transition-state theory on optB88-vdW//r2SCAN+rVV10 (no better than guessing on published processes) gives the initial uptake of tetrakis(dimethylamido)hafnium after the inhibitor acetylacetone (enol) (100 Pa; a full layer wherever it stays) on bare W(110) versus methylated amorphous SiO2 (SiOCH model) with 2.8 Si-CH3 per nm² and 1.4 OH per nm² (precursor partial pressure 10 Pa) (remark: r2SCAN+rVV10 missed its lab check on sticking probabilities; first steps on ideal surfaces, not a film's selectivity; one patch of a glass that a learned potential made; the slab may have a lower form; this approach missed its lab check on selectivity; uptake on SiOCH may be too high; uptake on W(110) may be too high) a log10 of the relative uptake rate on W(110) versus SiOCH at 150 °C of -20.7, a log10 of the relative uptake rate on W(110) versus SiOCH at 250 °C of -18.8 and a log10 of the relative uptake rate on W(110) versus SiOCH at 350 °C of -17.4.